compound & symmetry & method & result \\
\hline
In2GeTe4 & I-4 & HSE06 + spin-orbit coupling & intrinsic conductivity normalised by the relaxation time τ at 600 K 0.00094 ×10¹⁸ per Ω m s; intrinsic conductivity normalised by the relaxation time τ at 900 K 0.042 ×10¹⁸ per Ω m s \\
CoAsS & P213 & HSE06 + spin-orbit coupling & intrinsic conductivity normalised by the relaxation time τ at 900 K 0.00068 ×10¹⁸ per Ω m s \\